DFT-r2SCAN run on Heusler Ru2NbGa (space group Fm-3m) finished: formation energy = -0.6 eV per atom
r2SCAN+U+rVV10 run on CuPd(HCO3)(NO3)3 (space group P21) finished: bulk modulus = 18 GPa
derived from HSE06, and from the study of self-trapping (r2SCAN+rVV10, with the carrier's self-interaction removed), with any spin-orbit correction run on Li18(AsO5)(AsO4)5 (space group P1) finished: theoretical band gap, with any spin-orbit shift, less the depth of the self-trapped hole's level = 2.33 eV
DFT-r2SCAN run on indium titanate (space group Cmcm), (010) surface finished: surface energy = 1.1 J/m²
DFT-r2SCAN run on YHfRe3Os (space group P6_3mc), (11-22) surface finished: surface energy = 2.7 J/m²
r2SCAN+U run on Ni5FeO6 (space group C2/m) finished: volume = 9 Å³ per atom
r2SCAN+rVV10 run on La3PaO7 (space group Cmcm) finished: bulk modulus = 140 GPa
DFT-r2SCAN run on TiV2Tc2 (space group R-3m) finished: net magnetic moment = 0.0 μB per atom
DFT-HSE06 run on NaInSi2P4 (space group I-4) finished: theoretical least direct gap = 1.72 eV, density = 3.04 g/cm³, energy above competing phases = 96 meV/atom
DFT-r2SCAN run on LaInTiO5 (space group Pnma) finished: volume = 14 Å³ per atom
r2SCAN+rVV10 run on CaY2HfTe6 (space group C2/m) finished: formation energy = -1.5 eV per atom
r2SCAN+rVV10 run on tin disulfide (space group P-31c) finished: net magnetic moment = 0.0 μB per atom